Computed values

Calculations on Ni(111) on HfO2(−111) (baddeleyite structure) with r2SCAN+rVV10 (remark: this method failed a lab check: a work of adhesion's change between two substrates) yield an interface separation energy of 1.48 J/m2, a work of adhesion (capped at twice the metal surface energy) of 1.48 J/m2 and a contact angle of 114 deg.